- amorphous SiO2 with 4.1 × 10¹⁴ Si-CH3 groups/cm², etch step (*O)2Si(CH3)2 + HF(g) + HF(g) → (*O)SiF(CH3)2 + *OH + HF(g) (HF breaking the Si-O back bond, with a second HF as the proton's relay), cleavage of the 1.65 Å bond of the Si initially coordinated by O at 1.64 and 1.65 Å and C at 1.84 and 1.85 Å, cell area 1.45 nm²: HSE06-D3(BJ)//r²SCAN+rVV10 (remark: not checked against measurements; a better way to the gas may need less; may include the release of crowding strain; one patch of a glass that a learned potential made; one site of one small amorphous model) E_des of the gaseous product 0.16 eV